## monoclinic Gd₂O₁₁Te₄ (#15)
r²SCAN and HSE06 results
ωLO,max: 817 cm^-1

## orthorhombic Fe₄O₅ (#63)
r²SCAN+U and HSE06 results
ωLO,max: 627 cm^-1

## CaSn2O4 (Imma)
r2SCAN results
ωLO,max: 641 cm^-1

## pyrochlore La2Hf2O7 (Fd-3m)
r2SCAN results
ωLO,max: 646 cm^-1